pseudomorphic Pt on Ta(110), 1 monolayer by r2SCAN+rVV10 → work function (WF) 4.45 eV, shortest adlayer–Ta(substrate) interatomic distance, first adlayer 2.66 angstrom, first-layer Bader charge per atom -0.62 e, absolute Hirshfeld spin moment per atom of the top layer 0.00 μB, d-band center (εd) of the topmost layer relative to EF -2.67 eV
Ni(111) with an adlayer of B atoms, 0.85 nm² cell by rev-vdW-DF2 (remark: the surface itself rearranges; at best metastable in rev-vdW-DF2; may be far too high, as forms that rebuild the surface were set aside; the thin slab's top layer has slid) → work function of the adsorbate-covered surface at 11.8 per nm² 5.14 eV, Δq_Bader per adsorbate (mean, negative for electron gain) at 11.8 nm⁻² -0.06 e, work function of the adsorbate-covered surface at 14.2 per nm² 5.29 eV, Δq_Bader per adsorbate (mean, negative for electron gain) at 14.2 nm⁻² -0.09 e
cubic IrAl in Pm-3m, #221, free-standing wire, 0.49 nm across and running along [110],, 6 atoms per repeat, as Al3Ir3 by r2SCAN meta-GGA (remark: this method missed its lab check on elements' work functions; magnetic here, unlike the bulk, perhaps spuriously) → WF 4.57 eV
bare TiN(100), inhibitor layer of imidazole (bound by imidazole → C3H3N2* + ½ H2), 1.78 nm² cell, 0.6 molecules per nm² by r2SCAN+rVV10 → surface work function 3.33 eV
CH3-covered Si-terminated NiSi2(111), 1.15 nm² cell by rev-vdW-DF2 → work function of the adsorbate-covered surface at 0.9 per nm² 4.59 eV, Δq_Bader per adsorbate (mean, negative for electron gain) at 0.9 nm⁻² -0.62 e, work function of the adsorbate-covered surface at 3.5 per nm² 4.28 eV, Δq_Bader per adsorbate (mean, negative for electron gain) at 3.5 nm⁻² -0.63 e, work function of the adsorbate-covered surface at 5.2 per nm² 4.17 eV, Δq_Bader per adsorbate (mean, negative for electron gain) at 5.2 nm⁻² -0.63 e
MeC(NMe)2 adsorbed on the Ni/Si-terminated NiSi(111) surface, 1.16 nm² cell, Me-amd: N,N'-dimethylacetamidinate by rev-vdW-DF2 (remark: a forced packing, past saturation) → work function of the adsorbate-covered surface at 4.3 per nm² 1.98 eV, Δq_Bader per adsorbate (mean, negative for electron gain) at 4.3 nm⁻² -0.83 e, work function of the adsorbate-covered surface at 5.2 per nm² 2.64 eV, Δq_Bader per adsorbate (mean, negative for electron gain) at 5.2 nm⁻² -0.76 e
C2H5* on Co(0001), 0.85 nm² cell by rev-vdW-DF2 (remark: a forced packing, past saturation) → work function of the adsorbate-covered surface at 10.6 per nm² 3.61 eV, Δq_Bader per adsorbate (mean, negative for electron gain) at 10.6 nm⁻² -0.32 e
cubic RuSi in Pm-3m, #221, free-standing wire, 0.47 nm across and running along [100],, 4 atoms per repeat, as Ru2Si2 by RPBE on rescaled r2SCAN geometries (remark: this method missed its lab check on elements' work functions) → WF 3.99 eV